## Hf<sub>3</sub>Ti<sub>2</sub>N<sub>5</sub> (#166), V<sub>N</sub><sup>0</sup> (site 1 of 3), 40-atom simulation cell, with respect to the elemental phases
PBE results
remark: doubtful
E<sub>f</sub>: 2.77 eV

## Hf<sub>3</sub>Zr<sub>2</sub>Se<sub>10</sub> (#164), V<sub>Hf</sub><sup>0</sup> (site 1 of 2), 45-atom simulation cell, with respect to the elemental phases
PBE+D3(BJ) results
E<sub>f</sub>: 7.23 eV

## Hf<sub>2</sub>Se<sub>3</sub>Te (#11), O<sub>i</sub><sup>0</sup>, 24-atom simulation cell, with respect to the elemental phases
PBE+D3(BJ) results
E<sub>f</sub>: -2.19 eV

## Sn<sub>2</sub>GeSi<sub>7</sub> (#44), Ge<sub>Si</sub><sup>0</sup> (site 4 of 7), 30-atom simulation cell, with respect to the elemental phases
PBEsol results
E<sub>f</sub>: -0.01 eV

## GaAlAs2 (Cm), neutral H interstitial, 32-atom cell, from the pure elements
PET-OMAD-S (machine-learned potential) results
E<sub>f</sub>: 1.27 eV

## YScInN<sub>3</sub> (#107), V<sub>Sc</sub><sup>0</sup>, 30-atom simulation cell, with respect to the elemental phases
r2SCAN results
E<sub>f</sub>: 9.38 eV

## layered LiNbO<sub>2</sub>, Li<sub>Nb</sub><sup>0</sup>, 32-atom simulation cell, with respect to the elemental phases
LDA results
E<sub>f</sub>: 2.14 eV

## α-PbO2-type GeO<sub>2</sub>, O<sub>i</sub><sup>0</sup>, O-rich case, periodic cell with 24 atoms
PBEsol results
E<sub>f</sub>: 3.98 eV

## tetragonal LaC2 (I4/mmm), neutral La vacancy, 24-atom cell, C-rich
PBEsol results
E<sub>f</sub>: 5.11 eV

## Ti<sub>2</sub>WMoAl<sub>12</sub> (#139), V<sub>Ti</sub><sup>0</sup>, 32-atom simulation cell, with respect to the elemental phases
PET-OMAD-S (machine-learned potential) results
E<sub>f</sub>: 2.60 eV

## Ga<sub>4</sub>AlPAs<sub>4</sub> (#8), V<sub>Ga</sub><sup>0</sup> (site 1 of 4), 30-atom simulation cell, with respect to the elemental phases
PBEsol results
E<sub>f</sub>: 3.42 eV

## InGa<sub>4</sub>Al<sub>2</sub>Sb<sub>7</sub> (#8), In<sub>Ga</sub><sup>0</sup> (site 4 of 4), 42-atom simulation cell, with respect to the elemental phases
PBEsol results
remark: doubtful
E<sub>f</sub>: 0.13 eV

## marcasite-type RuSb<sub>2</sub>, Sb<sub>Ru</sub><sup>0</sup>, Sb-rich chemical potentials, 24 atoms per supercell, biaxial ε<sub>∥</sub> = -2.4% in (001)
MACE-MPA-0 (machine-learned potential) results
E<sub>f</sub>: 2.14 eV

## phoenicochroite (CrPb<sub>2</sub>O<sub>5</sub>), V<sub>O</sub><sup>0</sup> (site 3 of 4), 32-atom simulation cell, with respect to the elemental phases
r2SCAN+rVV10 results
remark: doubtful: it includes the strain energy of another functional's geometry
E<sub>f</sub>: 3.18 eV

## gray antimony (Sb), C<sub>i</sub><sup>0</sup>, 32-atom simulation cell, with respect to the elemental phases
PET-OMAD-S (machine-learned potential) results
E<sub>f</sub>: 3.64 eV

## NbMo<sub>3</sub>S<sub>8</sub> (#25), Nb<sub>Mo</sub><sup>0</sup> (site 2 of 3), 24-atom simulation cell, with respect to the elemental phases
PET-MAD-S 1.6 (machine-learned potential) results
remark: doubtful: it includes the strain energy of another functional's geometry
E<sub>f</sub>: -0.75 eV